First-principles data

Lu3CO2 (space group C2/c) was studied in DFT (r2SCAN), where its electrical resistivity due to phonon scattering at 300 K in the direction of highest conductivity, calculated with r²SCAN equals 14.79 μΩ cm, its r2SCAN electrical resistivity anisotropy ratio (max/min) equals 1.10, its phonon-limited resistivity at 77 K from the Ziman formula (r2SCAN) equals 1.39 μΩ cm, its phonon-limited temperature coefficient of resistivity α (r2SCAN, 300 K) equals 0.441 % per K, its Drude mean free time of electrons at 300 K from the r2SCAN functional equals 12.8 fs and its r2SCAN plasma frequency equals 4.98 eV. Within DFT (r2SCAN), Hf6CO (space group P-31c) is found to have an electrical resistivity due to phonon scattering at 300 K in the direction of highest conductivity, calculated with r²SCAN of 42.18 μΩ cm. Pd5Te6 (space group C2/m) was studied in DFT (r2SCAN), where its electrical resistivity due to phonon scattering at 300 K in the direction of highest conductivity, calculated with r²SCAN equals 62.74 μΩ cm. Within DFT (r2SCAN), Hf2GaC (space group No. 194) is found to have an electrical resistivity due to phonon scattering at 300 K in the direction of highest conductivity, calculated with r²SCAN of 14.07 μΩ cm, a r2SCAN electrical resistivity anisotropy ratio (max/min) of 5.25, a phonon-limited resistivity at 77 K from the Ziman formula (r2SCAN) of 3.36 μΩ cm, a phonon-limited temperature coefficient of resistivity α (r2SCAN, 300 K) of 0.371 % per K, a Drude mean free time of electrons at 300 K from the r2SCAN functional of 13.9 fs and a r2SCAN plasma frequency of 4.27 eV. Sc5SbTe4 (space group No. 166) was studied in DFT (r2SCAN), where its electrical resistivity due to phonon scattering at 300 K in the direction of highest conductivity, calculated with r²SCAN equals 41.53 μΩ cm, its r2SCAN electrical resistivity anisotropy ratio (max/min) equals 1.03, its phonon-limited resistivity at 77 K from the Ziman formula (r2SCAN) equals 6.70 μΩ cm, its phonon-limited temperature coefficient of resistivity α (r2SCAN, 300 K) equals 0.361 % per K, its Drude mean free time of electrons at 300 K from the r2SCAN functional equals 13.2 fs and its r2SCAN plasma frequency equals 2.96 eV. ZrTaN (space group No. 129) was studied in DFT (r2SCAN), where its electrical resistivity due to phonon scattering at 300 K in the direction of highest conductivity, calculated with r²SCAN equals 18.27 μΩ cm. Nd5Bi4Te (space group No. 87) was studied in DFT (r2SCAN), where its electrical resistivity due to phonon scattering at 300 K in the direction of highest conductivity, calculated with r²SCAN equals 28.75 μΩ cm. NiPt3Si4 (space group No. 6) was studied in DFT (r2SCAN), where its electrical resistivity due to phonon scattering at 300 K in the direction of highest conductivity, calculated with r²SCAN equals 18.49 μΩ cm. KRh2P2 (space group No. 139) was studied in DFT (r2SCAN), where its electrical resistivity due to phonon scattering at 300 K in the direction of highest conductivity, calculated with r²SCAN equals 13.55 μΩ cm. Within DFT (r2SCAN), L12 YPd3 (space group Pm-3m) is found to have an electrical resistivity due to phonon scattering at 300 K in the direction of highest conductivity, calculated with r²SCAN of 6.81 μΩ cm. ZrZn (space group No. 221) was studied in DFT (r2SCAN), where its electrical resistivity due to phonon scattering at 300 K in the direction of highest conductivity, calculated with r²SCAN equals 28.21 μΩ cm, its r2SCAN electrical resistivity anisotropy ratio (max/min) equals 1.00, its phonon-limited resistivity at 77 K from the Ziman formula (r2SCAN) equals 5.11 μΩ cm, its phonon-limited temperature coefficient of resistivity α (r2SCAN, 300 K) equals 0.353 % per K, its Drude mean free time of electrons at 300 K from the r2SCAN functional equals 49.3 fs and its r2SCAN plasma frequency equals 1.87 eV. Within DFT (r2SCAN), Zr5Sb3N (space group No. 193) is found to have an electrical resistivity due to phonon scattering at 300 K in the direction of highest conductivity, calculated with r²SCAN of 78.62 μΩ cm.